With PBEsol, we obtain for diffusion of Pd in the plane of the coincidence interface of Cu(111) with Si-terminated 3C-SiC(111) (matched at 13:9 surface cells, rotated by 13.9°, SiC strained by -1.4% and -1.4%) (remark: the same calculation in r2SCAN missed its lab check; an idealized interface) an energy of the substitutional Pd above the most stable state of Pd there of 0.00 eV and an energy of the pair of substitutional Pd and a vacancy on Cu sites above the most stable state of Pd there of 1.03 eV.